| compound | symmetry | system | theory | cubic forces at classical thermal displacements percent of harmonic | four phonon percent of heat carrying phonons scattering | tunnelling percent of conductivity |
|---|---|---|---|---|---|---|
| BeHg2Te3 | Cmc2_1 | 300 K | r²SCAN+rVV10 | 23 | 28 | 12 |
| RhScZnO4 | Imma | 300 K | r²SCAN | 17 | 6 | 1 |
| magnesium selenate | Cmce | 300 K | r²SCAN | 14 | 20 | 28 |
| YRbTe2 | P6_3/mmc | 600 K | r²SCAN+rVV10 | 30 | 17 | 10 |
| copper niobate | P-1 | 600 K | r²SCAN | 21 | 13 | 14 |
| Fe2InSnO6 | P1 | at 300 K | r²SCAN+U | 16 | 4 | 4 |
| tetradymite-type Bi2TeSe2 | - | 300 K | r²SCAN+rVV10 | 21 | 8 | 7 |
| ordered Hg0.5Cd0.5Se | P-4m2 | 300 K | r²SCAN+rVV10 | 25 | 49 | 11 |